Computed values

crystal	space group	functional	result
tetragonal Cu1 Ga8	I4/mmm	DFT (r2SCAN)	Cu 3d PDOS at E_F (states/eV/Cu atom) 0.083; Ga 4s PDOS at E_F (states/eV/Ga atom) 0.11; Ga 4p PDOS at E_F (states/eV/Ga atom) 0.20
tetragonal Al5 Pt1 Zr1	P4/mmm	DFT (r2SCAN)	Zr 4d PDOS at E_F (states/eV/Zr atom) 0.67; Pt 5d PDOS at E_F (states/eV/Pt atom) 0.12; Al 3p PDOS at E_F (states/eV/Al atom) 0.19
LaNi4Ir	Cmmm	DFT (r2SCAN)	La 5d PDOS at E_F (states/eV/La atom) 0.21; La 4f PDOS at E_F (states/eV/La atom) 0.058; Ni 3d PDOS at E_F (states/eV/Ni atom) 0.78; Ir 5d PDOS at E_F (states/eV/Ir atom) 0.93
orthorhombic Cu1 S5 Y7	Cmcm	DFT (r2SCAN)	Y 4d PDOS at E_F (states/eV/Y atom) 0.77; Cu 3d PDOS at E_F (states/eV/Cu atom) 0.14; S 3p PDOS at E_F (states/eV/S atom) 0.073
ScHfAs2	I41/amd	DFT (r2SCAN)	Sc 3d PDOS at E_F (states/eV/Sc atom) 0.45; Hf 5d PDOS at E_F (states/eV/Hf atom) 0.78; As 4s PDOS at E_F (states/eV/As atom) 0.005; As 4p PDOS at E_F (states/eV/As atom) 0.10
Sc6CoGa2	P-62m	DFT (r2SCAN)	Sc 3d PDOS at E_F (states/eV/Sc atom) 0.60; Co 3d PDOS at E_F (states/eV/Co atom) 0.19; Ga 4s PDOS at E_F (states/eV/Ga atom) 0.016; Ga 4p PDOS at E_F (states/eV/Ga atom) 0.26
monoclinic Hf2 Ir1 Zn1	P21/m	DFT (r2SCAN)	Hf 5d PDOS at E_F (states/eV/Hf atom) 0.55; Ir 5d PDOS at E_F (states/eV/Ir atom) 0.17; Zn 3d PDOS at E_F (states/eV/Zn atom) 0.015
Ca2CoIr3Ge4	P-4m2	DFT (r2SCAN)	Ca 3d PDOS at E_F (states/eV/Ca atom) 0.28; Co 3d PDOS at E_F (states/eV/Co atom) 0.59; Ir 5d PDOS at E_F (states/eV/Ir atom) 0.44; Ge 4s PDOS at E_F (states/eV/Ge atom) 0.046; Ge 4p PDOS at E_F (states/eV/Ge atom) 0.31
orthorhombic Ca2 Ge1 Ni2	Fdd2	DFT (r2SCAN)	Ca 3d PDOS at E_F (states/eV/Ca atom) 0.24; Ni 3d PDOS at E_F (states/eV/Ni atom) 0.29; Ge 4s PDOS at E_F (states/eV/Ge atom) 0.025; Ge 4p PDOS at E_F (states/eV/Ge atom) 0.30
tetragonal Au12 Mg3 Ti1	P4/mmm	DFT (r2SCAN)	Ti 3d PDOS at E_F (states/eV/Ti atom) 2.24; Au 5d PDOS at E_F (states/eV/Au atom) 0.11
YScNi2	P4/mmm	DFT (r2SCAN)	Y 4d PDOS at E_F (states/eV/Y atom) 0.59; Sc 3d PDOS at E_F (states/eV/Sc atom) 0.59; Ni 3d PDOS at E_F (states/eV/Ni atom) 0.44
triclinic O1 Ru1 Zr6	P-1	DFT (r2SCAN)	Zr 4d PDOS at E_F (states/eV/Zr atom) 0.51; Ru 4d PDOS at E_F (states/eV/Ru atom) 0.20; O 2p PDOS at E_F (states/eV/O atom) 0.022
Ca2Mg5As3N2	I4/mmm	DFT (r2SCAN)	Ca 3d PDOS at E_F (states/eV/Ca atom) 0.12; As 4s PDOS at E_F (states/eV/As atom) 0.002; As 4p PDOS at E_F (states/eV/As atom) 0.87; N 2p PDOS at E_F (states/eV/N atom) 0.47
tetragonal Au2 In1 Mg1 Sr1	I-4m2	DFT (r2SCAN)	Sr 4d PDOS at E_F (states/eV/Sr atom) 0.73; Au 5d PDOS at E_F (states/eV/Au atom) 0.080; In 5s PDOS at E_F (states/eV/In atom) 0.078; In 5p PDOS at E_F (states/eV/In atom) 0.74
hexagonal Ga1 Pd3 Sr2	P63/mmc	DFT (r2SCAN)	Sr 4d PDOS at E_F (states/eV/Sr atom) 0.47; Pd 4d PDOS at E_F (states/eV/Pd atom) 0.19; Ga 4s PDOS at E_F (states/eV/Ga atom) 0.062; Ga 4p PDOS at E_F (states/eV/Ga atom) 0.86
tetragonal Cu1 Pd2 Zr2	P4/mbm	DFT (r2SCAN)	Zr 4d PDOS at E_F (states/eV/Zr atom) 1.21; Pd 4d PDOS at E_F (states/eV/Pd atom) 0.15; Cu 3d PDOS at E_F (states/eV/Cu atom) 0.15
orthorhombic Sr1 Y5 Zn6	Cmmm	DFT (r2SCAN)	Sr 4d PDOS at E_F (states/eV/Sr atom) 0.60; Y 4d PDOS at E_F (states/eV/Y atom) 1.12; Zn 3d PDOS at E_F (states/eV/Zn atom) 0.014
CaMgAu4Sn2	R-3m	DFT (r2SCAN)	Ca 3d PDOS at E_F (states/eV/Ca atom) 0.35; Au 5d PDOS at E_F (states/eV/Au atom) 0.065; Sn 5s PDOS at E_F (states/eV/Sn atom) 0.047; Sn 5p PDOS at E_F (states/eV/Sn atom) 0.47
MnPt2Zn8	Immm	DFT (r2SCAN)	Mn 3d PDOS at E_F (states/eV/Mn atom) 0.47; Pt 5d PDOS at E_F (states/eV/Pt atom) 0.14; Zn 3d PDOS at E_F (states/eV/Zn atom) 0.006
trigonal Ga2 La1 Pd2 Y1	P-3m1	DFT (r2SCAN)	La 5d PDOS at E_F (states/eV/La atom) 0.89; La 4f PDOS at E_F (states/eV/La atom) 0.14; Y 4d PDOS at E_F (states/eV/Y atom) 0.81; Pd 4d PDOS at E_F (states/eV/Pd atom) 0.25; Ga 4s PDOS at E_F (states/eV/Ga atom) 0.025; Ga 4p PDOS at E_F (states/eV/Ga atom) 1.12
monoclinic Pt5 Sb2	C2/c	DFT (r2SCAN)	Pt 5d PDOS at E_F (states/eV/Pt atom) 0.37; Sb 5s PDOS at E_F (states/eV/Sb atom) 0.067; Sb 5p PDOS at E_F (states/eV/Sb atom) 0.38
cubic Ba1 Ca1 Mg1 Zn1	F-43m	DFT (r2SCAN)	Ba 5d PDOS at E_F (states/eV/Ba atom) 1.44; Ca 3d PDOS at E_F (states/eV/Ca atom) 0.51; Zn 3d PDOS at E_F (states/eV/Zn atom) 0.005
tetragonal Pd1 Rh1 V2	P4/mmm	DFT (r2SCAN)	V 3d PDOS at E_F (states/eV/V atom) 0.92; Rh 4d PDOS at E_F (states/eV/Rh atom) 0.29; Pd 4d PDOS at E_F (states/eV/Pd atom) 0.14
MgNiGa6	R-3m	DFT (r2SCAN)	Ni 3d PDOS at E_F (states/eV/Ni atom) 0.28; Ga 4s PDOS at E_F (states/eV/Ga atom) 0.092; Ga 4p PDOS at E_F (states/eV/Ga atom) 0.24
rhombohedral Ge1 La2 Pd6	R-3m	DFT (r2SCAN)	La 5d PDOS at E_F (states/eV/La atom) 0.53; La 4f PDOS at E_F (states/eV/La atom) 0.052; Pd 4d PDOS at E_F (states/eV/Pd atom) 0.17; Ge 4s PDOS at E_F (states/eV/Ge atom) 0.048; Ge 4p PDOS at E_F (states/eV/Ge atom) 0.47
Li6CdIn	Amm2	DFT (r2SCAN)	Cd 4d PDOS at E_F (states/eV/Cd atom) 0.006; In 5s PDOS at E_F (states/eV/In atom) 0.052; In 5p PDOS at E_F (states/eV/In atom) 0.91
orthorhombic Ni8 P1 Sc2	Amm2	DFT (r2SCAN)	Sc 3d PDOS at E_F (states/eV/Sc atom) 0.37; Ni 3d PDOS at E_F (states/eV/Ni atom) 0.70; P 3p PDOS at E_F (states/eV/P atom) 0.32
monoclinic Al1 Cu1 La1 Ni3	P2/m	DFT (r2SCAN)	La 5d PDOS at E_F (states/eV/La atom) 0.81; La 4f PDOS at E_F (states/eV/La atom) 0.060; Ni 3d PDOS at E_F (states/eV/Ni atom) 0.63; Cu 3d PDOS at E_F (states/eV/Cu atom) 0.15; Al 3p PDOS at E_F (states/eV/Al atom) 0.46
monoclinic Ag4 Mg2 Sr3	C2/m	DFT (r2SCAN)	Sr 4d PDOS at E_F (states/eV/Sr atom) 0.72; Ag 4d PDOS at E_F (states/eV/Ag atom) 0.029
orthorhombic Mg1 N1 Zr3	Pmmm	DFT (r2SCAN)	Zr 4d PDOS at E_F (states/eV/Zr atom) 0.65; N 2p PDOS at E_F (states/eV/N atom) 0.074
tetragonal Bi1 Rh2 Y5	I4/mcm	DFT (r2SCAN)	Y 4d PDOS at E_F (states/eV/Y atom) 0.89; Rh 4d PDOS at E_F (states/eV/Rh atom) 0.31; Bi 6s PDOS at E_F (states/eV/Bi atom) 0.012; Bi 6p PDOS at E_F (states/eV/Bi atom) 0.20
monoclinic Cu5 Pt2	C2/c	DFT (r2SCAN)	Pt 5d PDOS at E_F (states/eV/Pt atom) 0.33; Cu 3d PDOS at E_F (states/eV/Cu atom) 0.13